First-principles data

With PBEsol, we obtain for copper niobium selenide (space group I-42m) a formation energy from the elements of -0.31 eV/atom.
Calculations on Zr2Se5S (space group Pm) with r2SCAN+D3(BJ) yield a directionally averaged hole effective mass (harmonic mean) of 0.462 m_e.